Simulation summary

GeAs2S (Pmn2_1) by r2SCAN+rVV10 with independent particles and HSE06's gap -> polarization anisotropy of the absorption onset 0.72 eV, high-frequency dielectric constant ε_∞ in the independent-particle approximation 12.53, maximum theoretical power conversion efficiency (PCE) of a solar absorber layer 500 nm thick 24.9 %, absorption coefficient at 589 nm 9.60 per μm
Cu3Ga3Al (P3m1) by r²SCAN -> ΔH_f -0.09 eV per atom